DFT results

Crystal; Space group; System; Functional; Remark; Result; observed
rhombohedral ScAlIn₂O₆; R3, #146; Zn_{Al} center, sublattice concentration 1/4; GGA-PBEsol; -; substitutional energy 5.8 eV; -
tetragonal Ba₂HfO₄; I4/mmm, #139; -; GGA-PBEsol; -; "calculated maximum gap around the Fermi energy 3.400 eV; calculated HOMO-LUMO gap 3.400 eV"; -
Ga2SeS; P-6m2; -; GW (G₀W₀@PBE); -; calculated bandgap 2.0 eV; -
low cristobalite (SiO₂); -; (001) face, d_slab = 8.8 Å; BKS (force field); -; E_surf 3.1 J/m2; SiO2 (phase not stated): mean surface energy 0.287 J/m²
monoclinic RuRh (001); C2/m, #12; d_slab = 13.8 Å; GGA-PBE; -; density of states within about 0.2 eV of the Fermi energy 1.331 states/eV per atom; -
orthorhombic CoCuAl₂ (110); Cmme, #67; d_slab = 6.4 Å; GGA-PBE; -; work function 4.7 eV; -
In6Se5S; Cm; -; r²SCAN; -; calculated bandgap 1.0 eV; -
trigonal BeZnO₂; P3m1, #156; Cu_{Be} center, sublattice concentration 1/9; PBE+D3(BJ); -; "net spin magnetisation per cell 1 Bohr magnetons; maximum site-projected spin moment 0.532 Bohr magnetons"; -
cubic NaH (001); Fm3̄m, #225; d_slab = 21.6 Å; HSE06@PBE; -; valence band maximum below the vacuum level 4.9 eV; -
rhombohedral Nb₂Si₃C₅; R3m, #160; Ta_{Nb} center (site 2 of 2), x_Ta = 16.7%; GGA-PBE; -; density of states within about 0.4 eV of the Fermi energy 0.346 states/eV per atom; -
marcasite FeTe2; Pnnm; (010) surface, 15.6 Å film; GGA-PBE; doubtful; E_surf 0.9 J/m2; -
tetragonal ZrTi₂N₃; I4/mmm, #139; Hᵢ (q = 0) center, 30 atoms/cell; GGA-PBE; -; density of states within about 0.4 eV of the Fermi energy 0.390 states/eV per atom; -
trigonal CaAl₂Si₂; P3̄m1, #164; -; RPBE; -; density of states within about 0.4 eV of the Fermi energy 0.140 states/eV per atom; -
tetragonal CsPbBr₃ (100); I4/mcm, #140; d_slab = 7.9 Å; DFT-LDA; -; "average nearest-neighbor distance 2.952 Å; z_max − z_min of the slab's atomic positions 6.651 Å; separation of the closest pair of atoms 2.743 Å"; -
tetragonal Zn₄ZrP₂As₂; P4/mmm, #123; -; PET-MAD-S 1.6 (machine-learned potential); -; compression modulus 81 GPa; -
rutile-type RuO₂ (001); -; d_slab = 10.8 Å; CHGNet 0.3.0 (machine-learned potential); -; E_surf 1.2 J/m2; -